ErNbAl4 (space group F-43m) by MACE-MPA-0 (machine-learned potential) -> bulk modulus 126 GPa
MgSc<sub>2</sub>Sn (space group No. 123) by PET-OMAD-S (machine-learned potential) -> bulk modulus 61 GPa
La<sub>3</sub>Zn<sub>2</sub>Si (space group No. 123) by PBEsol -> bulk modulus 55 GPa
Y<sub>2</sub>GaTe (space group No. 166) by PET-MAD-S 1.6 (machine-learned potential) -> bulk modulus 58 GPa
InAl4N2P3 (space group R3m) by LDA -> bulk modulus 106 GPa
Hg<sub>4</sub>S<sub>2</sub>SeTe (space group No. 38) by PBEsol -> bulk modulus 52 GPa
LaY<sub>2</sub>LuO<sub>6</sub> (space group No. 156) by HSE06 -> bulk modulus 144 GPa
BiSb<sub>3</sub>Se<sub>2</sub>Te<sub>4</sub> (space group No. 6) by PET-OMAD-S+D3(BJ) (machine-learned potential) -> bulk modulus 47 GPa
Fr<sub>2</sub>CsI<sub>3</sub>Cl<sub>6</sub> (space group No. 12) by PET-MAD-S 1.6 (machine-learned potential) -> bulk modulus 18 GPa
Li<sub>2</sub>Ni<sub>4</sub>AsP<sub>3</sub> (space group No. 38) by PBEsol -> bulk modulus 123 GPa
W<sub>3</sub>Rh<sub>5</sub> (space group No. 38) by PBEsol -> bulk modulus 318 GPa
TiPd<sub>7</sub> (space group No. 225) by GFN1-xTB (tight binding) -> bulk modulus 147 GPa
TiAg<sub>2</sub>Al<sub>3</sub> (space group No. 6) by PBEsol -> bulk modulus 110 GPa
W<sub>2</sub>NbB<sub>2</sub> (space group No. 127) by SevenNet-0 (machine-learned potential) -> bulk modulus 293 GPa
AsPTe<sub>3</sub> (space group No. 8) by PET-MAD-S 1.6+D3(BJ) (machine-learned potential) -> bulk modulus 22 GPa
Mg<sub>3</sub>Zn<sub>2</sub>S<sub>4</sub>Te (space group No. 1) by SevenNet-l3i5 (machine-learned potential) -> bulk modulus 54 GPa
NiAu4Cu (space group P4/mmm) by EAM (force field) -> bulk modulus 150 GPa
B2 PdCu by PBEsol -> bulk modulus 185 GPa
Hf<sub>4</sub>PdGa (space group No. 97) by PBEsol -> bulk modulus 136 GPa
AuAsO4 (space group I-4) by MACE-MPA-0 (machine-learned potential) -> bulk modulus 36 GPa
Li2YBiTe4 (space group P2/m) by PBEsol -> bulk modulus 35 GPa
MgHg<sub>4</sub>STe<sub>4</sub> (space group No. 44) by PET-OMat-S (machine-learned potential) -> bulk modulus 35 GPa
MgHgZn2S4 (space group R3m) by MACE-MPA-0 (machine-learned potential) -> bulk modulus 59 GPa
NaLiSe (space group No. 129) by vdW-DF-cx -> bulk modulus 30 GPa